According to DD-RSH-CAM, interstitial Ti in ZrSiO4 [I41/amd] (remark: a lower state may be missing; this method missed its lab check on levels) has an emission width at 300 K (hole capture at charge +2) of 0.73 eV.
At the HSE06 level, the N_O–N_O center in Si2N2O [Cmc2_1] (ground-state structure at each charge state q) (remark: the supercell may bias an open shell's anisotropy; not checked against measurements) shows a change in formation energy at a hydrostatic volume change of -1.5% (charge +1, Fermi level at the valence band top) of 108 meV, a change in formation energy at a hydrostatic volume change of +1.5% (charge +1, Fermi level at the valence band top) of -96 meV, a change in formation energy at -2% biaxial strain in the (001) plane (charge +1, Fermi level at the valence band top) of 276 meV, a change in formation energy at +2% biaxial strain in the (001) plane (charge +1, Fermi level at the valence band top) of -249 meV, a change in formation energy at -1% strain under uniaxial stress along [100] (charge +1, Fermi level at the valence band top) of -28 meV and a change in formation energy at +1% strain under uniaxial stress along [100] (charge +1, Fermi level at the valence band top) of 19 meV.
At the r2SCAN level, an O atom (bonded to 2 Ga and 1 Zn; to 3 Ga and 1 Zn without the defect; 2.64 Å from the defect) at an O vacancy (charge +2; the missing O was bonded to 2 Ga and 2 Zn; nearest metals Ga at 2.2 Å, Zn at 2.4 Å, Ga at 2.4 Å, Zn at 2.7 Å and Zn at 2.8 Å) in Ga-Zn-O in the amorphous phase (Ga:Zn at. ratio 2:1) (remark: not checked against measurements; a learned potential made the glass; without the cell's charged background, about 0.2 eV higher per unit of positive charge; with the core hole its sign may differ) shows an initial-state O 1s binding-energy shift (relative to its element's mean in the defect-free film) of -0.04 eV and an initial-state O 1s binding-energy shift (relative to the same atom without the defect) of -0.26 eV.
According to r2SCAN, Mg-Ge co-doped h-BN-like AlN (12.5% Mg, 12.5% Ge of cation sites), constrained to be planar (fully relaxed, single Al36Mg6Ge6N48 SQS) (remark: not checked against measurements) has a lattice constant a of 3.324 Å and a lattice constant c of 4.210 Å.
At the r2SCAN level, the (001) surface of PdSi [Pnma] (MnP-type structure, axes b < a < c, 18.4 Å slab, with a stepped cut in a cell of 6.56 × 6.56 Å at 116°, for the Pd atom 0.99 Å below the outermost atom) shows a Bader charge of -0.68 e and a shortest Pd-Si distance of 2.391 Å.
According to LAK on r²SCAN geometries, a Zn atom (with a share of the trapped electrons; neighbours O at 1.92, 2.00 and 2.02 Å; nearest metal Zn at 2.41 Å; 1.82 Å from the defect) at an O vacancy with one H 3.7 Å away (charge -1; as H on metal; the missing O was bonded to 1 In and 2 Zn; the metals nearest to the vacant site are Zn at 1.7 Å, In at 1.8 Å, Zn at 1.8 Å, Zn at 3.0 Å and In at 3.4 Å) in In-Zn-O in the amorphous phase (In:Zn at. ratio 2:1) (remark: such values missed their lab check; a learned potential made the glass; it may ionize in a larger cell; metals trap two of the electrons, and in HSE06 such forms are almost never as stable as charge +1) has a quadrupole coupling C_Q of ⁶⁷Zn of -10.5 MHz and a field-gradient asymmetry η of 0.79.
According to optB86b-vdW on r²SCAN geometries, vacancy-mediated Fe diffusion in VN [P-6m2] (N-substitutional, in a pair with V_N, rich limits at Δμ_i = 0 or zero vacancy formation energy, whichever is reached first, without other compounds) (remark: the same calculation in r2SCAN missed its lab check; an upper bound; diffusion in real samples may be far faster) has an activation energy of diffusion with equilibrium vacancies (V-rich) of 3.02 eV and an activation energy of diffusion with equilibrium vacancies (N-rich) of 5.76 eV.
At the transition-state theory on HSE06-D3(BJ)//r²SCAN+rVV10 level, the reaction AsH3(g) → AsH2* + H* (dissociative adsorption; AsH2 goes to the Ga atom and H to the N atom) at two bonded surface atoms (bare Ga and bare N) on adsorbate-free GaAs(110) (surface supercell of 1.35 nm²) (remark: r2SCAN+rVV10 missed its lab check on barriers) shows a log10 of the rate of crossing the barrier in s⁻¹ (from the gas at 1 Torr, per free site, 400 °C) of 1.9, a log10 of the rate of crossing the barrier in s⁻¹ (from the gas at 1 Torr, per free site, 550 °C) of 2.1, a log10 of the rate of crossing the barrier in s⁻¹ (from the gas at 1 Torr, per free site, 700 °C) of 2.3, a log10 of the rate constant of crossing the barrier in s⁻¹ (from the adsorbed state, 400 °C) of 6.2, a log10 of the rate constant of crossing the barrier in s⁻¹ (from the adsorbed state, 550 °C) of 7.4 and a log10 of the rate constant of crossing the barrier in s⁻¹ (from the adsorbed state, 700 °C) of 8.3.
According to HSE06 on r²SCAN geometries, C on P's site at the In core of the 30° Shockley partial in InP [F-43m] (Burgers vector 1/6⟨112⟩, line along ⟨110⟩, glide plane (111), core structure: glide set, with its core atoms paired along the line, one defect per 16.7 Å of line) (remark: not checked against measurements) has a most stable charge state (at the core, Fermi level 65% of the way up the gap) of 1 e and a most stable charge state (in the bulk, Fermi level 65% of the way up the gap) of -1 e.
At the BEEF-vdW on rev-vdW-DF2 geometries level, an ordered monolayer of the phosphonic acid C4H11O3P (R-PO(OH)2 → RPO3H* + ½ H2, R = butyl) on bare Al(111) surface (areal density 3.63 nm⁻², 1-molecule supercell) (remark: this kind of calculation missed its lab check; such changes were mostly too negative; a thicker slab binds a little more weakly) shows a change in work function on coating of -1.64 eV.
At the PBEsol ΔSCF on r²SCAN+rVV10 geometries level, a C atom (in C13H17HfO; bonded to H, 2 C and Hf; one of 8 alike) of reacted Hf(MeCp)2Me(OMe) (split into C13H17HfO (on Mo and O) and CH3 (on Mo)) on O(2×1)/Mo(110) with threefold-hollow adsorption at θ_O = 0.5 (surface coverage 0.55 nm⁻²) (remark: its lab check passed, but had no case like this; other products may be lower) shows a core-level C 1s binding energy (from the Fermi level, calibrated to one measured line) of 284.57 eV.
According to r2SCAN, the S_O–Sr_Hf center in monoclinic HfO2 (charge -2, on the O site with 3 Hf at 2.04 to 2.14 Å, atom: S with 4 Hf at 2.39 to 3.17 Å, 7 O at 2.64 to 2.98 Å and 1 Sr at 2.77 Å, part of the defect) has a Bader charge of S (ground state) of -1.16 e.
At the r2SCAN level, Cl on Te's site next to P on Te's site in ZnTe [F-43m] (charge 0, Cs symmetry, local vibrational mode: the 8th highest of 9, mostly of atoms other than the defect's P and Cl, in a phonon gap) (remark: its lab check passed, but had no case like this) shows a harmonic wavenumber of 147 cm-1.
According to DD-PBE0 on HSE06 geometries, Cr_i in diamond-cubic Ge (at the measured lattice, charge +1, spin 5/2, about Td symmetry, nucleus: Cr with 10 Ge at 2.57 to 2.86 Å, part of the defect and with the most spin) (remark: transition-metal guests' couplings missed their lab check; the orbital term is left out, and may be large) has an isotropic ⁵³Cr hyperfine coupling a of 15.9 MHz and an axial ⁵³Cr hyperfine coupling b (A∥ = a + 2b) of 0.00 MHz.
According to r2SCAN, the (111) surface of InSb [F-43m] (step-cut slab, t = 18.9 Å, 2D cell parameters 9.27 Å, 9.27 Å and 60°, on one side, Sb at 1.49 Å inward of the atom nearest the vacuum) (remark: may depend on the slab's thickness) has a Bader charge of -0.55 e and a shortest Sb-In distance of 2.883 Å.
At the r²SCAN + Landauer transport level, fcc Cu Σ7 (111) twist boundary with Ru (substitutional solute on the Cu site, 2.58 atoms nm⁻²) (remark: this method missed its lab check on pure metals' clean boundaries; the solute hardly binds there; the solute's site lies off the boundary plane; the solute changed the boundary's structure; may not be converged) shows a specific resistance added to the clean boundary's of 0.448 fΩ m², a specific resistance of 0.552 fΩ m², a mean electron reflection probability of 38.1 % and a Landauer conductance per area of 0.6903 ×10¹⁵ S/m².
At the transition-state theory on rev-vdW-DF2 with r²SCAN+rVV10's prefactor level, a lone Mg ad-atom directly on AlN(10-10), with no layer in between (remark: the same calculation in r2SCAN+rVV10 missed its lab check on barriers) shows a rate per path of hopping in the easiest direction (25 °C) of 4.3e+09 s⁻¹, a rate per path of hopping in the easiest direction (100 °C) of 1.7e+10 s⁻¹, a rate per path of hopping in the easiest direction (250 °C) of 7.9e+10 s⁻¹ and a rate per path of hopping in the easiest direction (400 °C) of 1.9e+11 s⁻¹.
At the RPBE//rev-vdW-DF2 level, the reaction Ti(CH3CH(CH3)O)(CH3C(CH3)O)* → Ti(CH3CH(CH3)O)* + CH3C(CH3)O* on Si/Ti-terminated Ti5Si3(0001) (remark: this method puts whole depositions too far uphill; the program warned about an electronic state) shows a reaction energy (each species adsorbed separately) of -0.05 eV.
At the RPBE//rev-vdW-DF2 level, CoCl on Co/Si-terminated CoSi(100) with 8.5 preadsorbed Cl atoms/nm² (A = 1.17 nm²) (remark: the same calculation in rev-vdW-DF2 missed its lab check on clean surfaces; the surface itself rearranges; the layer rearranges into a higher form than its reference, and a lower one may exist; an adsorbed state may be short-lived) shows a formation energy (against Co(s), HCl(g) and H2(g)) of 1.51 eV and a change in adsorption energy from the clean surface (positive if weaker) of 2.10 eV.
At the r²SCAN+rVV10 level, substitutional Fe on the Zr site in freestanding 1T-ZrS2 monolayer (remark: one charge is never the lowest in HSE06 (negative U); such values missed their lab check) shows a transition level above valence band (+1/0) of 0.14 eV, a transition level below conduction band (+1/0) of 1.39 eV, a transition level relative to the vacuum level (+1/0) of -6.66 eV, a transition level above valence band (0/-1) of 0.57 eV, a transition level below conduction band (0/-1) of 0.96 eV and a transition level relative to the vacuum level (0/-1) of -6.23 eV.
At the DD-PBE0 on HSE06 geometries level, the Fe_Ga–Zn_Ga center in beta-Ga2O3 (charge +1, spin 3/2, on the Ga site with 4 O at a mean 1.84 Å and the Ga site with 6 O at a mean 2.00 Å, about C1 symmetry, nucleus: Fe with 6 O at 1.72 to 2.00 Å, part of the defect and with the most spin) (remark: the ground state is unsure) shows a net spin on the atom (in its Voronoi cell) of 2.796 electrons.
According to r²SCAN+rVV10, Cl adsorbed on clean Pd(111), coverage 15.3 nm⁻² (cell area 0.79 nm²) (remark: a rebuilt layer, which a real surface needn't reach; its electronic state is in doubt; r2SCAN+rVV10's magnetism here may be an artefact; this method missed its lab check on level shifts) has a work function of 6.07 eV and a change in work function from the unmodified surface of 0.81 eV.
According to r2SCAN, Hf on In's site next to interstitial O in bixbyite In2O3 [Ia-3] (charge -1, C1 symmetry, local vibrational mode: the 4th highest of 5, mostly of atoms other than the defect's O) (remark: may lie within the host's longitudinal optical band) has a share of the mode's kinetic energy (on an O 2.55 Å from the defect's O) of 0.04 and a share of the mode's kinetic energy (on an O 2.66 Å from the defect's O) of 0.03.
According to LDA + Kubo-Greenwood on PBEsol geometries, randomly placed Ir atoms on Ti sites in TiSi2 [Fddd] (2.9 defects per 100 lattice sites, i.e. 9% of the Ti sublattice, static lattice, directionally averaged) has a residual resistivity of 111 μΩ cm and a residual resistivity per defect concentration of 39 μΩ cm per % of sites.